DFT results

r²SCAN gives an ordered BeTe0.5Se0.5(0 1 0) slab in Pna21 a VBM depth below vacuum (semi-local functional) of 5.61 eV and a semilocal electron affinity χ = E_vac − E_C of 2.52 eV.
r²SCAN gives an AuScO2(01-12) slab in R-3m a VBM depth below vacuum (semi-local functional) of 5.09 eV and a semilocal electron affinity χ = E_vac − E_C of 2.80 eV.
r2SCAN+rVV10 gives a CaBiO2Cl(0001) slab in R-3m a VBM depth below vacuum (semi-local functional) of 8.87 eV and a semilocal electron affinity χ = E_vac − E_C of 6.44 eV.
r2SCAN+rVV10 predicts that a TlAs4O6I(0001) slab in P6/mmm has a VBM depth below vacuum (semi-local functional) of 6.20 eV and a semilocal electron affinity χ = E_vac − E_C of 3.16 eV.
r2SCAN+rVV10 predicts that the (0 0 1) surface of indium oxyiodide (InOI) in Pmmn has a VBM depth below vacuum (semi-local functional) of 5.99 eV and a semilocal electron affinity χ = E_vac − E_C of 4.36 eV.
r2SCAN+rVV10 gives the (001) surface of BeGa2Se4 in P-42m a VBM depth below vacuum (semi-local functional) of 6.49 eV and a semilocal electron affinity χ = E_vac − E_C of 4.64 eV.
r2SCAN+rVV10 predicts that an ordered ZnTe0.75Se0.25(1 1 0) slab in P-43m has a VBM depth below vacuum (semi-local functional) of 5.47 eV and a semilocal electron affinity χ = E_vac − E_C of 3.90 eV.
r2SCAN+rVV10 gives the (1 1 0) surface of thallium gallium disulfide (TlGaS2) in I4/mcm a VBM depth below vacuum (semi-local functional) of 4.68 eV and a semilocal electron affinity χ = E_vac − E_C of 3.71 eV.
r2SCAN+rVV10 gives the (100) surface of Ga2SnS5 in Imm2 a VBM depth below vacuum (semi-local functional) of 6.20 eV and a semilocal electron affinity χ = E_vac − E_C of 4.43 eV.
When AlAs (F-43m) is measured, the ionisation energy is 6 eV. When AlAs (zincblende, F-43m) is measured, the electron affinity is 3.5 eV (298 K). r2SCAN+rVV10 predicts that the (10-10) surface of wurtzite AlAs in P63mc has a VBM depth below vacuum (semi-local functional) of 5.58 eV and a semilocal electron affinity χ = E_vac − E_C of 3.51 eV.
r2SCAN+rVV10 gives a CdInIO6(10-10) slab in P321 a VBM depth below vacuum (semi-local functional) of 8.62 eV and a semilocal electron affinity χ = E_vac − E_C of 6.75 eV.
r2SCAN+rVV10 predicts that the (111) surface of HgMoO4 in C2/c has a VBM depth below vacuum (semi-local functional) of 7.57 eV and a semilocal electron affinity χ = E_vac − E_C of 5.06 eV.